Simulation summary

C11H10N4 in P-1, No. 2 | r2SCAN+rVV10 | hole mass (at 13° from [110]): 3.1 m_e | hole mass (at 23° from [1−10]): 7.2 m_e
As1 Mn1 Ni1 in P-62m, No. 189 | DFT-r2SCAN | shear modulus: 51.4 GPa | Young's modulus: 135 GPa | Poisson ratio: 0.31 | density: 7.63 g/cm³ | hydrostatic bulk modulus: 118 GPa | universal anisotropy index: 0.19
Ga2 Pd6 Sr3 in Im-3m, No. 229 | DFT-r2SCAN | interband ε2 (0.5 eV): 67 | interband ε2 (0.75 eV): 36 | interband ε2 (1 eV): 32 | interband ε2 (1.25 eV): 21 | interband ε2 (1.5 eV): 16 | interband ε2 (2 eV): 12
Sc2Co4Ga3 in C2/m | DFT-r2SCAN | plasma frequency: 2.68 eV | rms Fermi velocity: 3.70 ×10⁵ m/s | resistivity times mean free path: 27.6 ×10⁻¹⁶ Ω m² | lowest plasma frequency: 1.57 eV | highest plasma frequency: 3.28 eV | resistivity times mean free path along best axis: 19.3 ×10⁻¹⁶ Ω m²